## 3C-SiC (F-43m), Au on C's site, charge +3, no free-carrier scattering, 1e20 defects/cm³
PBEsol (partly with r2SCAN force constants) + T-matrix and Boltzmann transport results
remark: the same calculation in r2SCAN missed its lab check on dopants that give free carriers; the defect's scattering is probably a little low; from a small supercell, whose images affect the defect strongly
lattice thermal conductivity at 300 K (with only the defect's force-constant change): 238 W/(m K)

## α-aluminum oxide (#167), C incorporated on the O sublattice, charge -1, 1 unpaired electron, no free-carrier scattering, averaged over directions
r2SCAN + T-matrix and Boltzmann transport results
remark: this method missed its lab check on dopants that give free carriers; the defect's scattering is probably a little low; leaves out scattering by the defect's spin or reorientation
lattice thermal conductivity at 300 K (1e17 defects/cm³): 39.5 W/(m K)
lattice thermal conductivity at 300 K (1e18 defects/cm³): 39.5 W/(m K)
lattice thermal conductivity at 300 K (1e19 defects/cm³): 39.2 W/(m K)
lattice thermal conductivity at 300 K (1e20 defects/cm³): 36.8 W/(m K)
lattice thermal conductivity at 300 K (1e21 defects/cm³): 27.1 W/(m K)